- GaN, Al on the Ga site next to a vacancy on the Ga sublattice (Al<sub>Ga</sub>–V<sub>Ga</sub>), net spin 2 μB at charge -1 and 1 μB at charge -2: DFT-HSE06 offset ΔQ of the potential energy curve minima for charge states -1 and -2 1.60 amu^½ Å, largest shift in atomic position between the relaxed -1 and -2 charge states 0.10 Å
- HfO<sub>4</sub>Zr (Pc, no. 7), Sc on the Hf site next to the H interstitial (Sc<sub>Hf</sub>–H<sub>i</sub>), net spin 1 μB at charge +1 and 0 μB at charge 0, in a metastable form at charge +1: DD-r2SCAN offset ΔQ of the potential energy curve minima for charge states +1 and 0 2.75 amu^½ Å, largest shift in atomic position between the relaxed +1 and 0 charge states 0.18 Å
- diamond-cubic Ge (Fd-3m), Pd on Ge's site, net spin 1 μB at charge -1 and 0 μB at charge -2: DFT-r2SCAN (remark: the spin is unsure; one charge would lose its carrier to a band) offset ΔQ of the potential energy curve minima for charge states -1 and -2 1.98 amu^½ Å, largest shift in atomic position between the relaxed -1 and -2 charge states 0.07 Å
- N_O near the a-SiO<sub>2</sub>/a-InGaZnO<sub>4</sub> interface, 1.3 Å into the amorphous InGaZnO4 from interface 1, at a site bonded to 1 Ga + 2 In: DFT-HSE06 (remark: one site in one model; one charge is only metastable; the glass itself may hold the carrier; includes a wider rearrangement of the stack; not converged with the cell's size; an unsure charge correction; this method missed its lab check; includes rebonding) total mass-weighted displacement, +4/+3 34.8 amu^½ Å
- Si, In at a substitutional site next to the Fe interstitial (In<sub>Si</sub>–Fe<sub>i</sub>), net spin 4 μB at charge +1 and 3 μB at charge 0: DFT-HSE06 offset ΔQ of the potential energy curve minima for charge states +1 and 0 1.21 amu^½ Å, largest shift in atomic position between the relaxed +1 and 0 charge states 0.07 Å
- monoclinic HfO2 (P21/c), Al on Hf's site next to Al on Hf's site, net spin 1 μB at charge -1 and 0 μB at charge -2, in a metastable form at charge -2: DD-r2SCAN (remark: one charge is never the lowest (negative U)) offset ΔQ of the potential energy curve minima for charge states -1 and -2 4.51 amu^½ Å, largest shift in atomic position between the relaxed -1 and -2 charge states 0.65 Å
- AlN, Ge on the Al site next to a vacancy on the N sublattice (Ge<sub>Al</sub>–V<sub>N</sub>), net spin 1 μB at charge -1 and 0 μB at charge -2, in a metastable form at charge -1: DD-r2SCAN (remark: one charge is never the lowest (negative U)) offset ΔQ of the potential energy curve minima for charge states -1 and -2 3.11 amu^½ Å, largest shift in atomic position between the relaxed -1 and -2 charge states 0.29 Å
- antiferrodistortive O<sub>3</sub>SrTi, Re on the Ti site (Re<sub>Ti</sub>), net spin 1 μB at charge +2 and 2 μB at charge +1: DFT-r2SCAN (remark: depends on the cell's size; may include a distortion of the host itself) offset ΔQ of the potential energy curve minima for charge states +2 and +1 1.36 amu^½ Å, largest shift in atomic position between the relaxed +2 and +1 charge states 0.07 Å